compound	space group	functional	remark	p-type pinning energy E_pin(p) − E_VBM [eV]
orthorhombic Ba1 Cl1 N1 O3	Pnma, No. 62	r2SCAN with HSE06 band edges	only lower bounds	2.37